DFT results

With r²SCAN, we obtain for Ra5Nb10O19 (#139) a magnetic moment of 0.00 μB per atom.
With r²SCAN, we obtain for FeGaSiO5 (Pnma) a heat of formation of -2.26 eV/atom.
With HSE06, we obtain for DyTaO4 (C2/c) (remark: 4f levels left out) a calculated smallest valence-to-conduction band separation at the same k-point of 5.91 eV.
When MgWO4 (wolframite, P2/c) is measured, the band gap is 4.06 eV (direct, optical absorption). Calculations on MgWO4 (P-1) with HSE06 yield a calculated smallest valence-to-conduction band separation at the same k-point of 6.43 eV.
With r²SCAN, we obtain for La2CoVO6 (P21/c) (remark: the magnetic order is undecided) a maximum local magnetic moment of 2.54 μ_B, a saturation magnetic polarisation Js of 0.19 T and an energy of the lowest non-ferromagnetic order relative to the ferromagnetic state of -13 meV per magnetic atom.
Calculations on MgNb4O10 (P1) with r²SCAN yield a heat of formation of -2.85 eV/atom.
With r2SCAN+rVV10, we obtain for CsBI4 (#216) a bulk modulus of 9 GPa.
Calculations on ScHf3ZrC2N3 (#65) with r²SCAN yield a calculated band-gap energy of 0.00 eV.
With r²SCAN, we obtain for TiCoRuGa (#216) a heat of formation of -0.60 eV/atom.
With r²SCAN, we obtain for the (101) surface of SrZnPF (#129) a surface energy σ of 0.75 J m⁻².
With G0W0 with spin-orbit coupling, we obtain for LuYAl2O6 (#31) a calculated band-gap energy of 8.67 eV.
Calculations on TaNbC (#11) with r²SCAN yield a mean atomic volume of 14.0 Å³/atom.